Computed values

formula & space group & case & method & result \\
\hline
cubic yttrium(III) oxide & Ia$\bar{3}$ & H–N complex (H$_{i}$–N$_{O}$), in the q = 0 charge state & r2SCAN & Bader charge on a single Y atom at 2.3 Å from the defect centre 2.16 e; average Bader charge of 2 Y atoms 2.4 Å from the defect center 2.18 e; Bader charge on a single O atom at 2.6 Å from the defect centre -1.47 e; Bader charge on a single O atom at 2.9 Å from the defect centre -1.47 e; Bader charge on a single Y atom at 2.9 Å from the defect centre 2.20 e; Bader charge on a single O atom at 3.0 Å from the defect centre -1.47 e \\
α-cristobalite SiO$_{2}$(101) slab with single (Q3) silanols at a coverage of 4.9 nm⁻² & - & Y atom (bonded to 15 C, and to O of the surface) of intact adsorbed YCp3, surface coverage 0.61 nm⁻² & r2SCAN on r2SCAN+rVV10 geometries & ground-state QTAIM charge of Y 1.98 e; Bader charge of Y with the core hole (hole charge included) 2.04 e; ΔN$_{Bader}$ of the adsorbate (core-hole state minus ground state, overestimates charge transfer) 0.09 \\
lone yttrium adatom on suspended monolayer 1H-WS$_{2}$ with a tungsten monovacancy & - & at its adsorption site & r2SCAN+rVV10 & Bader charge on the Y atom 1.87 e; Hirshfeld spin population of Y, N↑ − N↓ 0.02 μ_B; M$_{tot}$ 1 μ_B; minimum Y–S separation 2.46 Å \\
one Y atom on free-standing monolayer 1H-MoS2 with a vacancy of one Mo and all its six S neighbours & - & where it lands & r2SCAN+rVV10 & Bader charge on the Y atom 1.70 e; Hirshfeld spin population of Y, N↑ − N↓ 0.01 μ_B; M$_{tot}$ 1 μ_B; minimum Y–Mo separation 3.25 Å \\
cobalt (Co) & P6$_{3}$/mmc & cleavage fracture on a (0001) plane decorated with Y_Co substitutional defects, 1 Y per 4 primitive in-plane unit cells (planar density 4.78 × 10¹⁴ cm⁻²), electrically neutral cell, cleaved between layers initially 1.98 Å apart, Y on the relaxed fracture surface & PBEsol & Bader charge on Y 1.33 e; nearest Y–Co separation 2.72 Å; vertical position of Y with respect to the outermost host atom (positive outward) 1.16 Å; atomic magnetic moment of yttrium 0.28 μ_B \\
one yttrium atom on free-standing monolayer 1H-TaS$_{2}$ with oxygen in place of one sulfur of the upper face & - & adsorption minimum, atom coming from beneath the sheet & rev-vdW-DF2 & Bader charge on the Y atom 1.76 e; Hirshfeld spin population of Y, N↑ − N↓ 0.00 μ_B; M$_{tot}$ 0 μ_B; minimum Y–S separation 2.46 Å; minimum Y–Ta separation 3.43 Å \\
Y single atom on defective free-standing graphene with one C vacancy & - & at its adsorption site & r2SCAN+rVV10 & Bader charge on the Y atom 1.64 e; minimum Y–C separation 2.19 Å \\
aluminum (Al) & Fm$\bar{3}$m & cleavage fracture on a (111) plane decorated with Y_Al substitutional defects, yttrium sheet concentration 3.63/nm², equivalent to 1 in every 4 primitive planar cells, neutral supercell, to be split at an interlayer distance of 2.30 Å, Y in the still intact crystal & r2SCAN & Bader charge on Y 1.09 e; nearest Y–Al separation 2.82 Å; expansion perpendicular to the sheet 0.30 Å \\
NiSi & Pnma & Y on Ni's site & r2SCAN & Bader charge on Y 1.50 e; atomic magnetic moment of yttrium 0.0 μ_B; trace of the relaxation volume tensor 21.5 Å3; nearest Y–Ni separation 2.63 Å; nearest Y–Si separation 2.67 Å \\